Simulation summary

OH-terminated α-cristobalite SiO₂(101) with 4.9 single Si-OH groups per nm², band of the bend of OH bonded to Hf and O (the higher in wavenumber of 2 such; one mode per cell) at the reacting site after the step O-HfCl3* + H2O2 → O-HfCl2(OOH)* + HCl (earlier: HfCl4 binds at O-H and loses Cl as HCl), 1.6 nm² per periodic cell | rev-vdW-DF2 (remark: not checked against measurements; the product may have lower forms) | infrared intensity (per cell, field normal to the surface): 11 km/mol